First-principles data

Task: estimate the r2SCAN meta-GGA result for matlockite (lead chlorofluoride).
Answer: per-atom electron population of the occupied F(2p) states 5.6 and DOS-weighted average of E − E_VBM over occupied F 2p states -3.12 eV